Compound	Symmetry	System	Theory	Remark	Result	experimental value
GaFe4Ti5	P4/mmm	(101)-oriented surface, 11.5 Å thick	DFT-PBEsol	-	surface energy 2.8 J/m²	-
Cu2TlCsCl4	I222	-	HISS	-	calculated bandgap energy 4.9 eV	-
Zn2RuZr3	P-3m1	gold at the zinc position, substituted fraction x = 1/12	hybrid DFT (HSE06)	-	calculated energy of the lowest unoccupied state relative to the highest occupied state 0.000 eV	-
Ni12Pt2Si7	P-6	neutral platinum vacancy (site 1 of 2), supercell size: 42 atoms, reference: pure elements	DFT-PBEsol	-	ΔEf 1.2 eV	-
EuAgSeF	P4/nmm	(101) surface, 11.1 Å film	HISS	-	net magnetization 1.8 Bohr magnetons per atom	-
SnTi2Ca2O8	C2/m	-	rigid-ion Morse (force field)	-	atomic volume 13 Å^3/atom	-
GaZnNi4Hf2	P-3m1	(10-10)-oriented surface, 10.5 Å thick	DFT (r2SCAN)	-	nearest-neighbor distance averaged over all atoms 2.426 Å; film thickness t from the outermost nuclear positions 9.144 Å; minimum nearest-neighbour distance 2.351 Å	-
Sc4Y2Ge3O2	I4/mmm	-	SevenNet-0 (machine-learned potential)	-	bulk elastic modulus 82 GPa	-
Y3PtAu2In3	P31m	neutral H interstitial, 27-atom cell, from the pure elements	hybrid DFT (HSE06)	doubtful: it includes the strain energy of another functional's geometry	ΔEf -0.3 eV	-
LiAgGa2S4	I-4	Pb substituting for Ag, 1 in 4	hybrid DFT (HSE06)	doubtful: it includes the strain energy of another functional's geometry	ΔE_sub 2.5 eV	-
InGaSTe	-	neutral Te-on-S antisite in a sheet, 36-atom cell, from the pure elements	hybrid DFT (HSE06)	-	ΔEf 0.3 eV	-
L12 Mn3Sb	Pm-3m	(111)-oriented surface, 4.3 Å thick	DFT (LDA)	doubtful: it includes the strain energy of another functional's geometry	surface energy 1.3 J/m²	-
Pd2Pt2Sr2P3	I-4m2	(100)-oriented surface, 8.3 Å thick	hybrid DFT (HSE06)	doubtful: it includes the strain energy of another functional's geometry	surface energy 1.2 J/m²	-
Bi4SrBaO8	Cm	-	r2SCAN+D3(BJ)	-	heat of formation -1.9 eV atom⁻¹	-
TaO2F	Imma	neutral tantalum vacancy, 32-atom supercell	DD-RSH-CAM	-	calculated widest band gap in the vicinity of the Fermi level 2.604 eV; calculated energy of the lowest unoccupied state relative to the highest occupied state 0.629 eV; M_tot per cell 3 μB; highest spin moment of any atom 0.684 μB	undoped TaO2F (Pm-3m): optical gap 4.1 eV (powder, diffuse reflectance)
CuNi3Co3	P6_3/m	zinc at the nickel position, substituted fraction x = 1/12	DFT-PBEsol	-	average DOS within approximately ±0.4 eV of the Fermi level 1.122 states/eV per atom; DOS spin polarization near EF -65.76 %; M_tot per cell 25.98 μB; highest spin moment of any atom 1.706 μB	-
TiZrO4	P-42_1m	(100)-oriented surface, 9.4 Å thick	EV93	-	CBM depth below vacuum 3.8 eV	-
AlTa4Ge	P4/mcc	niobium at the tantalum position, substituted fraction x = 1/16	r2SCAN+SOC	-	average DOS within approximately ±0.4 eV of the Fermi level 0.547 states/eV per atom	-
MoLa2O6	P2_1/c	neutral oxygen vacancy (site 3 of 3), supercell size: 36 atoms, reference: pure elements	r2SCAN+rVV10	doubtful: it includes the strain energy of another functional's geometry	ΔEf 4.4 eV	-
ZnAgAu2	R-3m	(11-20)-oriented surface, 13.1 Å thick	DFT-PBEsol	-	average DOS within approximately ±0.2 eV of the Fermi level 0.272 states/eV per atom	-
PdY2As2	P6_3mc	(10-10)-oriented surface, 14.7 Å thick	DFT (r2SCAN)	-	E_vac − EF 3.6 eV	-
Hf2ZnSi	P21/m	-	r2SCAN+SOC	-	average DOS within approximately ±0.2 eV of the Fermi level 0.498 states/eV per atom	-
M-carbon (C)	-	neutral monovacancy (site 3 of 4), 32-atom supercell	DFT-PBEsol	-	M_tot per cell 2 μB; highest spin moment of any atom 0.256 μB	-
beta-BiI	C2/m	S substituting for I (site 2 of 2), 1 in 12	rev-vdW-DF2	doubtful	ΔE_sub 0.9 eV	-
Ca3MnN4	Pmn21	Na substituting for Ca (site 1 of 2), 1 in 12	PET-OMat-S (machine-learned potential)	-	ΔE_sub 1.6 eV	-
SnTa2O6	C2/m	(010)-oriented surface, 5.8 Å thick	mBEEF	-	CBM depth below vacuum 3.3 eV	-
Ni2PtCo3FeMn	P2/m	-	DFT (r2SCAN)	-	density ρ 10.46 g/cm3; nearest-neighbor distance averaged over all atoms 2.501 Å; lattice constant a 5.266 Å; unit-cell parameter b 3.395 Å; unit-cell edge length c 5.328 Å; β angle of the conventional unit cell 90.64 deg	-
Cu7Pt5	C2/m	-	DFT-PBEsol	-	atomic volume 13 Å^3/atom	-
Ru5Ni	R32	(10-10) surface, 8.0 Å film	BEEF-vdW	-	average DOS within approximately ±0.2 eV of the Fermi level 1.496 states/eV per atom	-
Rb2KRhCl6	P-3m1	(10-10) surface, 12.1 Å film	DFT (r2SCAN)	-	CBM depth below vacuum 3.3 eV	-
Pb8S4TeSe3	-	2D sheet	DFT (r2SCAN)	doubtful	ionization potential (IP) 4.5 eV	-
Al2Ni3Co2	C2/m	-	AM05	-	average DOS within approximately ±0.2 eV of the Fermi level 0.933 states/eV per atom; DOS spin polarization near EF -37.94 %; highest spin moment of any atom 1.254 μB	-